{"compound": "Ta4SeS7", "space_group": "Pm", "method": "vdW-DF-cx", "remark": "doubtful: it includes the strain energy of another functional's geometry", "formation energy referenced to the R3m phases of TaSe2 and TaS2 [meV/atom]": 1.737}
{"compound": "SSe7Ta4", "space_group": "Pm", "method": "PET-MAD-S 1.6 (machine-learned potential)", "remark": "doubtful: it includes the strain energy of another functional's geometry", "formation energy referenced to the R3m phases of TaSe2 and TaS2 [meV/atom]": 1.460}